1. Sr4Ni3O10 (Cmce): r²SCAN E_form -2.05 eV per atom
2. AgRh2F7 (Imma, No. 74): r²SCAN E_form -1.63 eV per atom
3. ordered Ga1.5Al0.5O3 (Pna2_1, No. 33): r²SCAN+rVV10 E_form -2.44 eV per atom
4. Mn3WO6 (R-3, No. 148): r²SCAN E_form -2.12 eV per atom
5. SiS2 (P2_1/c, No. 14): r²SCAN+D4 E_form -0.76 eV per atom [experiment: SiS2 (Ibam): formation enthalpy -250.6 kJ/mol (298 K)]
6. Li2Ba6NF11 (P-3m1, No. 164): r²SCAN E_form -3.42 eV per atom
7. LiSi6N4 (Cc): r²SCAN E_form -0.86 eV per atom
8. MgSnI4 (P-3m1, No. 164): r²SCAN E_form -0.86 eV per atom